Simulation summary

r2SCAN+rVV10 predicts that the ligand transfer F* + Htfac → tfac* + HF (tfac = trifluoroacetylacetonate), which hands tfac to a top Hf atom (originally bonded to 5 F and 3 O) on fluorinated (-111)-oriented slab of monoclinic HfO2 with 18.3 × 10¹⁴ fluorine atoms per cm² (1.31 nm^2 surface supercell) (remark: not checked against measurements; includes a rearrangement after desorption; the starting site has a lower form; the surface is metastable, as it has a lower form) has a desorption energy of the product molecule of -0.74 eV.
RPBE//r2SCAN+rVV10 gives the etch step (*O)2Si(OH)2 + H2O(g) + H2O(g) → (*O)Si(OH)3 + *OH + H2O(g) (H2O breaking the Si-O back bond, with a second H2O as the proton's relay; once the site has reacted with 1 H2O) on α-quartz SiO2(10-10) with 7.6 vicinal silanols per nm² (supercell cross-section 1.31 nm²) (remark: not checked against measurements; a better way to the gas may need less) a desorption energy E_des of the volatile product of 0.02 eV.